First-principles data

| compound | system | method | remark | result |
|---|---|---|---|---|
| a free-standing (100) film of 6 cation layers cut from polar orthorhombic (Pca21) HfO2 | polar axis c, with 2 × (O added as a peroxide) on each face per 25 Å² cell | r2SCAN on r2SCAN+rVV10 geometries | not checked against measurements | surface energy (mean of both faces, relative to the crystal and free O2 at 0 K) 2.23 J/m2; excess energy over the bulk monoclinic (P21/c) polymorph and free O₂ molecules at 0 K 648.5 meV per cation; parent-crystal ΔE vs. bulk monoclinic (P21/c) 61.7 meV per cation; ΔE_rxn for bare film + O₂ → surface peroxide, per O added (negative if exothermic) 0.419 eV; absolute difference in E_vac between the top and bottom surfaces 0.00 eV |
| freestanding (111)-oriented monoclinic ZrO₂ (P21/c) thin film with a thickness of 3 cation layers | relaxed in-plane lattice parameters, as-cut surface areas, clean surfaces | one-shot HSE06 on r2SCAN+rVV10 orbitals and geometries | not checked against measurements | surface energy (mean of both faces) 1.12 J/m2; energy above the bulk monoclinic (P21/c) polymorph 576.5 meV per cation |
| free-standing (001) slab of tetragonal (P42/nmc) Hf₀.₅Zr₀.₅O₂ with 4 cation layers | indices in the a, b, c = 3.6, 3.6, 5.2 Å setting, Hf/Zr alternating plane by plane, adsorbate-free | LDA on r2SCAN+rVV10 geometries | not checked against measurements; it may have no barrier to the lower form; only metastable | surface energy (mean of both faces) 1.69 J/m2; energy above the bulk monoclinic (P21/c) polymorph 758.4 meV per cation; absolute difference in E_vac between the top and bottom surfaces 0.00 eV |